{"compound": "Al(CH3)I2 on the (110) surface of molybdenum", "method": "rev-vdW-DF2", "remark": "a bond is so stretched that an adsorbate may be little more than its pieces; a pose with a barely broken bond is lower; some starts fell apart, so it may be short-lived", "closest Al(ads)–Mo(surf) contact [Å]": 2.66, "closest I(ads)–Mo(surf) contact [Å]": 2.79, "internal Al-C bond length of the adsorbate [Å]": 1.97, "internal C-H bond length of the adsorbate [Å]": 1.10, "internal Al-I bond length of the adsorbate [Å]": 3.15}